Calculations on RbPtCrF6 in F-43m with r2SCAN+U fit to orders yield a spin-wave bandwidth from exchange constants fitted to magnetic orderings of 155 meV and a θ_CW (fit to energies of magnetic configurations) of 304 K.
Calculations on CsNiI3 in Pm-3m with r2SCAN+rVV10 fit to orders yield a spin-wave bandwidth from exchange constants fitted to magnetic orderings of 249 meV, a θ_CW (fit to energies of magnetic configurations) of -1264 K and a spin-wave velocity v_sw from exchange constants fitted to different magnetic orders of 118.4 km/s. When CsNiI3 (P63/mmc) is measured, the Curie-Weiss temperature is -250 K (Curie-Weiss fit above 190 K, magnetic susceptibility).
With r2SCAN+U+rVV10 fit to orders, we obtain for CsCoO2 in I-42d a spin-wave bandwidth from exchange constants fitted to magnetic orderings of 154 meV, a θ_CW (fit to energies of magnetic configurations) of -1278 K and a spin-wave velocity v_sw from exchange constants fitted to different magnetic orders of 53.0 km/s.
Calculations on NaLiMnO3 in C2/m with r2SCAN+U fit to orders yield a spin-wave bandwidth from exchange constants fitted to magnetic orderings of 9 meV, a θ_CW (fit to energies of magnetic configurations) of 30 K and a spin-wave stiffness constant from a fit to the energies of magnetic configurations of 5 meV Å².